First-principles data

[HSE06-D3(BJ)//r²SCAN+rVV10] hydrogen-terminated silicon (110) with one Si-H bond per top-layer atom, etch step (*Si)(*SiH)2SiCl + HCl(g) → (*SiH)2SiCl2 + *SiH (HCl breaking the Si-Si back bond), simulation cell of 1.25 nm² (remark: its k-points omit Γ, so the gap may be too wide): theoretical Eg of the thin slab before reaction, surface states included = 2.51 eV, highest occupied level of the slab relative to the vacuum level before reaction = -5.71 eV, E_LUMO (slab, before reaction, vs. vacuum) = -3.20 eV, theoretical HOMO–LUMO gap of the thin slab at the transition state, including surface states = 2.09 eV, theoretical thin-slab band gap including surface states with the products adsorbed = 2.54 eV
[HSE06-D3(BJ)//r²SCAN+rVV10] amorphous SiO2 with 4.1 OH per nm², etch step (*O)2SiF2 + HCOOH(g) → (*O)SiF2(OCHO) + *OH (HCOOH breaking the Si-O back bond; once the site has reacted with 1 HF), at the Si that starts bonded to F at 1.57, F at 1.58, O at 1.60 and O at 1.61 Å, whose 1.61 Å bond breaks, 1.45 nm² cell (remark: one patch of a glass that a learned potential made; one site of one small amorphous model; the surface is metastable, as it has a lower form): theoretical Eg of the thin slab before reaction, surface states included = 7.42 eV, highest occupied level of the slab relative to the vacuum level before reaction = -8.96 eV, E_LUMO (slab, before reaction, vs. vacuum) = -1.54 eV, theoretical HOMO–LUMO gap of the thin slab at the transition state, including surface states = 7.47 eV, theoretical thin-slab band gap including surface states with the products adsorbed = 7.25 eV